GeS(100) (Pnma) on AlTaO₄(001) (Pbcn) by r2SCAN+rVV10 → work of separation 0.34 J/m², shortest distance across 2.92 Å, interface dipole 0.06 eV